Simulation summary

crystal & symmetry & case & functional & remark & result \\
\hline
SiI2OCH3* → CH3O* + SiI2* on the Si-terminated ZrSi2(021) surface (c < a < b) & - & - & RPBE//rev-vdW-DF2 & not checked against measurements & energy of reaction with all species adsorbed separately -0.33 eV \\
TiN(111) with a full monolayer of NH in the next-layer N positions & - & reaction N-H* + SiH2(NEt2)2 → N-SiH2(NEt2)* + HNEt2 (first ligand exchange), A = 0.93 nm² per surface cell & r2SCAN+rVV10 & not checked against measurements & pre-reaction adsorption energy, negative when bound -0.84 eV; energy of reaction between isolated reactants and isolated products 0.41 eV; reaction energy for the lowest-energy site found, between separated reactants and separated products -0.82 eV \\
trimolybdenum silicide & Pm-3n & Cr3Si structure, under uniaxial tensile stress along [111] & DFT-PBEsol & the same calculation in r2SCAN missed its lab check & ideal tensile strength (first maximum of the true stress) 31.8 GPa \\
V_Si near the interface of SiO2 on a strain-relaxed Si0.75Ge0.25(001) substrate & - & 1.2 Å into the Si0.75Ge0.25 from interface 1, at a site bonded to 1 Ge + 1 O + 2 Si & DFT-HSE06 & one site in one model; includes a wider rearrangement of the stack; its rebonding leaves an atom further out short of a bond; not converged with the cell's size; this method missed its lab check & E(-1/-2) − EV, with EV of amorphous SiO2 5.13 eV; energy from the -1/-2 transition level up to the amorphous SiO2 CBM 2.34 eV \\
2H-MoSe2 (P63/mmc) with N on 1% of the Se sites (3.2×10²⁰ cm⁻³) & - & bulk layered crystal, periodic array of neutral dopants, at the undoped r2SCAN+rVV10 lattice, no spin-orbit coupling & TASK on r2SCAN+rVV10 geometries & not checked against measurements; its carriers are neither clearly free nor bound & total magnetic moment per dopant 0.85 μB; local magnetic moment of N 0.15 μB; moment carried by the atoms neighbouring nitrogen 0.03 μB \\
GaAs & F-43m & Mn on Ga's site at the As core of the Lomer edge dislocation, Burgers vector 1/2⟨110⟩, line along ⟨110⟩, glide plane (001), core structure: 5/7 ring, one defect per 16.0 Å of line & dielectric-dependent r2SCAN hybrid on r2SCAN geometries & the same calculation in r2SCAN missed its lab check in Si; includes the potential of a charged line, which depends on the cell; the crystal between the cell's cores is strongly sheared & segregation energy to the dislocation for charge state -1, sign chosen so that positive means attraction 1.12 eV \\
reactant complex for gas-phase abstraction from Al(CH3)3 by atomic bromine to give Al(CH2)(CH3)2 and HBr & - & total electron spin 1/2 & ωB97X-D3(BJ) & - & carbon–hydrogen distance for the bond that the reaction cleaves 1.09 Å; Mayer bond order for the carbon–hydrogen bond that undergoes cleavage in the reaction 0.95; r(Br–H) for the bond made in the reaction 3.42 Å; Mayer bond order of the Br–H bond formed in the reaction 0.00 \\
gaseous Ti(SiH3)Cl3 & - & name: trichloro(silyl)titanium & binary-encounter-Bethe (BEB) theory on G0W0 levels//ωB97X-D3(BJ) & not checked against measurements & total ionisation cross section σ_ion for 10 eV electrons 0.0172 Å²; total ionisation cross section σ_ion for 12 eV electrons 0.251 Å²; total ionisation cross section σ_ion for 15 eV electrons 2.65 Å²; total ionisation cross section σ_ion for 20 eV electrons 7.31 Å²; total ionisation cross section σ_ion for 30 eV electrons 13.3 Å²; total ionisation cross section σ_ion for 50 eV electrons 17.5 Å² \\
amorphous mixed oxide of indium, gallium and zinc in the atomic proportions 1:2:1 & - & O atom (bonded to 1 In, 1 Ga and 1 Zn at 1.82 to 2.07 Å), non-defective cell, melt-quench realization 5 & LAK on r2SCAN geometries & such values missed their lab check; a learned potential made the glass & oxygen-17 quadrupolar coupling C_Q 5.50 MHz \\
amorphous mixed oxide of indium, gallium and zinc in the atomic proportions 1:3:6 & - & O atom (neighbours Ga at 1.92 Å (which has 5 O), Zn at 1.97 Å (5 O), Zn at 1.98 Å (4 O), Zn at 2.08 Å (4 O)), no defects, quench #5, broadening = 1 eV, energy calibrated to expt. ZnO peak & LAK with a full core hole on r2SCAN geometries & not checked against measurements; a learned potential made the glass & σ_peak (O K-edge absorption, 1st of 3 peaks) 1.06 Mb; X-ray absorption cross-section σ at the 2nd of 3 O K-edge peaks 1.00 Mb; maximum cross-section of the 3rd of 3 peaks in the O K-edge absorption spectrum 0.70 Mb \\
gaseous Sn(tBu)(NMe2)2 & - & name: (tert-butyl)bis(dimethylamido)tin & binary-encounter-Bethe (BEB) theory on G0W0 levels//ωB97X-D3(BJ) & not checked against measurements & incident electron energy at maximum ionization cross section 69 eV \\
disilicon dinitride oxide & Cmc2_1 & Cr substituting for Si, net spin moment: 1 μB for charge +1, 2 μB for charge 0 & DD-r2SCAN + one-dimensional multiphonon theory with HSE06 coupling & such values missed their lab check badly, and real capture can be far faster & hole trapping cross-section at 300 K, direct multiphonon mechanism, trap charge 0 before capture 1.1e-16 cm² \\
SiC (polytype 4H, P63mc) with 7.6×10²⁰ cm⁻³ of O impurities at 1.56% occupancy of the C sublattice & - & neutral dopants periodically arranged on quasi-cubic sites (4 Si neighbors, Cs symmetry), undoped lattice constants from r2SCAN, SOC omitted & DFT-r2SCAN & not checked against measurements; another form is close in energy, and other methods may prefer it; other states lie between the host-like edges & calculated doped-minus-undoped band gap difference using the host-like band edges 0.062 eV \\
gas-phase SiH2Cl2 activation by IrH(PF3)3 through oxidative addition to yield IrH(SiH2Cl)Cl(PF3)3 & - & - & PBE0-D3(BJ)//ωB97X-D3(BJ) & the same calculation in ωB97M-V missed its lab check on activation energies & singlet TS enthalpy relative to isolated reactants (T = 298 K) 6.4 kJ mol⁻¹ \\
an O vacancy near the interface of amorphous Al2O3 on β-Ga2O3(-201) & - & 3.7 Å into the amorphous Al2O3 from interface 1, at a site bonded to 3 Al & HISS & one site in one model; shallow levels aren't counted; a lower structure may be missing & stable charge state at EF = VBM of β-Ga2O3 2 e; ground-state charge q at the n-type limit (EF = CBM) of β-Ga2O3 0.00 e \\
(110) face of bare tantalum & - & ordered monolayer of the carboxylic acid C19H38O2 (R-COOH → RCOO* + ½ H2, R = octadecyl), surface density 3.72 molecules per nm², 2 in each cell & BEEF-vdW on rev-vdW-DF2 geometries & not checked against measurements; a carboxylate has bent over, and binds through its carbon too & grafting energy per molecule from the vapour onto the ungrafted surface (favourable when negative) -4.14 eV \\
amorphous mixed oxide of indium, gallium and zinc in the atomic proportions 2:1:3 & - & Zn atom (bonded to 4 O; 3.72 Å from the defect) at an O vacancy holding two H (charge +2; as one H on metal and a hydroxyl; the missing O was bonded to 3 In and 1 Zn; nearest metals In at 2.0 Å, Zn at 2.3 Å, In at 2.4 Å, In at 2.8 Å and Zn at 2.8 Å) & DFT-r2SCAN & not checked against measurements; a learned potential made the glass; without the cell's charged background, about 0.2 eV higher per unit of positive charge; with the core hole its sign may differ & Zn 1s binding energy shift in the initial-state approximation, relative to the Zn mean in the pristine film 0.55 eV; initial-state Zn 1s core-level shift (CLS) from the same atom's binding energy in the pristine structure -0.05 eV \\
titanium & P6_3/mmc & vacancy-trapped chlorine, nearest neighbors of Cl: 5 Ti & DFT-r2SCAN & not checked against measurements & interstitial Cl–vacancy binding energy without zero-point correction (positive = attractive) 1.13 eV; ZPE-corrected binding energy of interstitial chlorine to the vacancy (positive for attraction) 1.14 eV \\
HfO2 model cluster Hf(OH)3-OHf(OH)3 at the second intermediate of its hafnium–oxygen bond cleavage by H3PO4 in aqueous medium & - & 1 further explicit water, etchant at 1 mol/L, a path on which the metal first binds the new group; at this point: with the bond whole and a new group other than water on the metal & B3LYP-D4/C-PCM & - & Hf-O bond distance (bond to the leaving group) 2.248 Å \\
La2Hf2O7 in the amorphous state & - & reaction La-O + NH3 → La-NH2 + H-O of one molecule with one La-O bond, one scissile bond of 2.43 Å picked for a low-energy TS, attacked La centre bearing 5 O, departing O bearing 1 Hf and 2 La at 118° and 129° to the scissile bond & PBE0-D3(BJ) on r2SCAN+rVV10 geometries & a learned potential made the glass & calculated gamma-point energy gap of the simulation cell before exposure to the molecule 6.05 eV; calculated Γ-point band gap of the supercell in the pre-reaction complex 6.04 eV \\
the reaction MoCp2Cl2* → Mo(cyclo[CCHCHCHCH])CpCl2* + H* on Mo(110) precovered with 11.4 O per nm² & - & 1.75 nm² cell & harmonic transition-state theory on optB88-vdW//rev-vdW-DF2 & the same calculation in rev-vdW-DF2 missed its lab check on clean surfaces' barriers; the layer has a lower arrangement that the search missed; the layer rearranges into a higher form than its reference, and a lower one may exist; may be too fast, as any rise to the separated fragments isn't counted & lg(k_fwd/s⁻¹) at 200 °C -2.5; lg(k_fwd/s⁻¹) at 300 °C 0.1; lg(k_fwd/s⁻¹) at 400 °C 2.0 \\
chlorinated rutile TiO2(110), with 2.6 terminal Cl and 2.6 bridging Cl per nm² & - & C atom (bonded to 2 H, O and C) of intact adsorbed EtOH, surface concentration Γ = 0.87 nm⁻² & r2SCAN+rVV10 & - & interatomic distance between bonded C and H atoms 1.09 Å; interatomic distance between bonded C and O atoms 1.45 Å; length of the C–C bond 1.51 Å; height h above the top non-H atom of the adsorbate-free slab 0.5 Å \\
amorphous mixed oxide of indium, gallium and zinc in the atomic proportions 5:1:3 & - & O atom (bonded to 4 In; 3.09 Å from the defect) at an O vacancy holding two H (charge 0; as two H on metals; the missing O was bonded to 2 In and 2 Zn; nearest metals In at 2.1 Å, Zn at 2.3 Å, In at 2.4 Å, Zn at 2.6 Å and Zn at 3.7 Å) & DFT-r2SCAN & not checked against measurements; a learned potential made the glass; with the core hole its sign may differ & O 1s binding energy shift in the initial-state approximation, relative to the O mean in the pristine film 0.11 eV; initial-state O 1s core-level shift (CLS) from the same atom's binding energy in the pristine structure -0.10 eV \\
reaction CCHCHCHC* → CHCHC* + CHC* on Al/Cu-terminated θ-CuAl2(101) & - & - & harmonic transition-state theory on r2SCAN+rVV10//rev-vdW-DF2 & the same calculation in rev-vdW-DF2 missed its lab check on barriers; the barrier may be too low, as DFT didn't follow the whole path & lg(k_fwd/s⁻¹) at 200 °C 0.5; lg(k_fwd/s⁻¹) at 300 °C 2.8; lg(k_fwd/s⁻¹) at 400 °C 4.5; common logarithm of the rate constant of the back reaction in s⁻¹ per site, at 300 °C and unit coverages 6.0 \\